{"formula": "HfZr5B3N2", "sg": "Cm", "xc": "r²SCAN", "mean bond length at the Zr site for 5-fold coordination [Å]": 2.372, "mean bond length at the Hf site for 5-fold coordination [Å]": 2.342}
{"formula": "Pb3Zr2SnO9", "sg": "Cm", "xc": "r²SCAN", "mean bond length at the Zr site for 5-fold coordination [Å]": 2.091}
{"formula": "Hf5Zr3N8O4", "sg": "Imm2", "xc": "HSE", "mean bond length at the Zr site for 5-fold coordination [Å]": 2.112}